DFT results

When a neutral Ge-on-C antisite defect in Ge5Si2C (space group #6) (relative to the pure elements, supercell of 32 atoms) is calculated with r2SCAN+rVV10+SOC (remark: doubtful: it includes the strain energy of another functional's geometry), the ΔEf is -2.46 eV.
When a neutral Se interstitial in WMo3Se5Te3 (space group Pm) (24-atom cell, from the pure elements) is calculated with PET-OMat-S (machine-learned potential) (remark: doubtful: it includes the strain energy of another functional's geometry), the ΔEf is 2.68 eV.
When a neutral Y vacancy in scheelite yttrium lithium fluoride (relative to the pure elements, supercell of 24 atoms) is calculated with r²SCAN (remark: doubtful: the cell, or its vacuum, may be too small for this result), the ΔEf is 20.80 eV.
We ran GGA-PBEsol on a neutral vanadium-on-Fe antisite defect (site 1 of 3) in V2Fe3Pt3 (space group #47) (relative to the pure elements, supercell of 32 atoms) (remark: doubtful) and found that its ΔEf is 0.40 eV.